Simulation summary

r2SCAN+rVV10 gives monoclinic K$_{2}$In$_{2}$Sb$_{3}$ (space group P2$_{1}$/c) a shear modulus of 13 GPa and a Young's modulus of 33 GPa.

r2SCAN+rVV10 predicts that hexagonal ZrCoIn (space group P$\bar{6}$2m) has a density of 8.37 g/cm³, an energy above competing phases of 58 meV/atom, a cohesive energy of 4.86 eV/atom and a states at Fermi level of 0.67 per eV per atom.

r2SCANh predicts that Zr$_{2}$AlC MAX phase (space group P6$_{3}$/mmc) has a volume of 17.3 Å³ per atom.

DFT (PBEsol) gives the (210) surface of Zr6Rh7Ga16 (space group Fm-3m) a surface energy of 1.73 J/m².